Calculated properties

* pristine Ru(0001) compared to a-SiO$_2$ with a surface OH density of 4.1 per nm², initial uptake of triisobutylaluminium with no inhibitor, P$_{prec}$ = 10 Pa: transition-state theory on rev-vdW-DF2//r2SCAN+rVV10 (no better than guessing on published processes) (remark: this method missed its lab check on sticking probabilities; first steps on ideal surfaces, not a film's selectivity; one patch of a glass that a learned potential made; the slab has a lower form; this approach missed its lab check on selectivity; uptake on Ru(0001) may be too high) log10 of the uptake rate ratio of Ru(0001) to SiO$_2$ at 150 °C 0.0, log10 of the uptake rate ratio of Ru(0001) to SiO$_2$ at 250 °C 0.0, log10 of the uptake rate ratio of Ru(0001) to SiO$_2$ at 350 °C 0.4